Calculated properties

[r2SCAN+rVV10] Tl4OF2 (I-42m, no. 121): mean Bader atomic volume of thallium = 28.2 Å3, mean Bader atomic volume of oxygen = 16.1 Å3, mean Bader atomic volume of fluorine = 14.3 Å3
[r2SCAN meta-GGA] TmTiGe (P4/nmm, no. 129): mean Bader atomic volume of thulium = 17.2 Å3, mean Bader atomic volume of titanium = 14.3 Å3, mean Bader atomic volume of germanium = 29.3 Å3
[r2SCAN+U] Na2Ni2B12O21 (C2/c, no. 15): mean Bader atomic volume of sodium = 9.2 Å3, mean Bader atomic volume of nickel = 9.2 Å3, mean Bader atomic volume of boron = 1.4 Å3, mean Bader atomic volume of oxygen = 14.0 Å3
[r2SCAN meta-GGA] RuPd3Pt4 (I4/mmm, no. 139): mean Bader atomic volume of ruthenium = 13.3 Å3, mean Bader atomic volume of palladium = 14.0 Å3, mean Bader atomic volume of platinum = 16.2 Å3
[r2SCAN meta-GGA] La3YNi2 (C2/m, no. 12): mean Bader atomic volume of lanthanum = 32.4 Å3, mean Bader atomic volume of yttrium = 23.9 Å3, mean Bader atomic volume of nickel = 22.9 Å3
[r2SCAN meta-GGA] Y7PtS5 (Cmcm, no. 63): mean Bader atomic volume of yttrium = 16.8 Å3, mean Bader atomic volume of platinum = 40.8 Å3, mean Bader atomic volume of sulfur = 27.0 Å3
[r2SCAN+rVV10] BiHfTe (R-3m, no. 166): mean Bader atomic volume of bismuth = 36.6 Å3, mean Bader atomic volume of hafnium = 16.3 Å3, mean Bader atomic volume of tellurium = 36.2 Å3
[r2SCAN+rVV10] Rb4La3YS8 (R-3m, no. 166): mean Bader atomic volume of rubidium = 28.2 Å3, mean Bader atomic volume of lanthanum = 21.4 Å3, mean Bader atomic volume of yttrium = 15.1 Å3, mean Bader atomic volume of sulfur = 35.0 Å3
[r2SCAN meta-GGA] La2Mg6Sn3 (P-62m): mean Bader atomic volume of lanthanum = 27.0 Å3, mean Bader atomic volume of magnesium = 10.5 Å3, mean Bader atomic volume of tin = 51.4 Å3
[r2SCAN+rVV10] YZrSb2 (R-3m, no. 166): mean Bader atomic volume of yttrium = 16.6 Å3, mean Bader atomic volume of zirconium = 16.5 Å3, mean Bader atomic volume of antimony = 37.1 Å3
[r2SCAN meta-GGA] SrAu2Sn (P63/mmc, no. 194): mean Bader atomic volume of strontium = 19.2 Å3, mean Bader atomic volume of gold = 28.0 Å3, mean Bader atomic volume of tin = 25.7 Å3
[r2SCAN meta-GGA] Sr2Cu3Ga5 (P-4m2, no. 115): mean Bader atomic volume of strontium = 18.5 Å3, mean Bader atomic volume of copper = 17.6 Å3, mean Bader atomic volume of gallium = 20.7 Å3
[r2SCAN meta-GGA] LaYCu2O2S2 (P4mm, no. 99): mean Bader atomic volume of lanthanum = 18.6 Å3, mean Bader atomic volume of yttrium = 13.6 Å3, mean Bader atomic volume of copper = 12.6 Å3, mean Bader atomic volume of oxygen = 12.6 Å3, mean Bader atomic volume of sulfur = 22.8 Å3
[r2SCAN+rVV10] C27H33N3O5 (P1, no. 1): mean Bader atomic volume of carbon = 8.3 Å3, mean Bader atomic volume of hydrogen = 6.1 Å3, mean Bader atomic volume of oxygen = 17.3 Å3, mean Bader atomic volume of nitrogen = 13.1 Å3
[r2SCAN+rVV10] CeSe4Br6 (P-1): mean Bader atomic volume of cerium = 18.8 Å3, mean Bader atomic volume of selenium = 26.4 Å3, mean Bader atomic volume of bromine = 37.7 Å3
[r2SCAN meta-GGA] Gd2Ir2Cu (Immm, no. 71): mean Bader atomic volume of gadolinium = 17.1 Å3, mean Bader atomic volume of iridium = 24.4 Å3, mean Bader atomic volume of copper = 15.7 Å3
[r2SCAN meta-GGA] Nd3WO6(BO3) (P63, no. 173): mean Bader atomic volume of neodymium = 16.1 Å3, mean Bader atomic volume of tungsten = 9.0 Å3, mean Bader atomic volume of boron = 1.4 Å3, mean Bader atomic volume of oxygen = 13.7 Å3
[r2SCAN meta-GGA] Zr5NiRu4 (P4/mmm, no. 123): mean Bader atomic volume of zirconium = 13.4 Å3, mean Bader atomic volume of nickel = 18.1 Å3, mean Bader atomic volume of ruthenium = 21.6 Å3
[r2SCAN meta-GGA] Zr4PdSi (P4/mcc, no. 124): mean Bader atomic volume of zirconium = 18.7 Å3, mean Bader atomic volume of palladium = 22.4 Å3, mean Bader atomic volume of silicon = 21.9 Å3
[r2SCAN+rVV10] C12H11BrO4S (P-1): mean Bader atomic volume of carbon = 9.5 Å3, mean Bader atomic volume of hydrogen = 6.1 Å3, mean Bader atomic volume of oxygen = 16.1 Å3, mean Bader atomic volume of sulfur = 16.1 Å3, mean Bader atomic volume of bromine = 35.5 Å3
[r2SCAN+rVV10] Ce2BiN (P4/nmm, no. 129): mean Bader atomic volume of cerium = 21.6 Å3, mean Bader atomic volume of bismuth = 45.8 Å3, mean Bader atomic volume of nitrogen = 14.3 Å3
[r2SCAN meta-GGA] Sc2TiInN (P4/mmm): mean Bader atomic volume of scandium = 11.4 Å3, mean Bader atomic volume of titanium = 13.3 Å3, mean Bader atomic volume of indium = 33.7 Å3, mean Bader atomic volume of nitrogen = 13.9 Å3
[r2SCAN+rVV10] La3ZnO (Cmcm): mean Bader atomic volume of lanthanum = 26.8 Å3, mean Bader atomic volume of zinc = 30.4 Å3, mean Bader atomic volume of oxygen = 13.1 Å3
[r2SCAN+rVV10] fluorobenzoic acid (P21/c, no. 14): mean Bader atomic volume of carbon = 9.5 Å3, mean Bader atomic volume of hydrogen = 5.2 Å3, mean Bader atomic volume of oxygen = 16.6 Å3, mean Bader atomic volume of fluorine = 17.0 Å3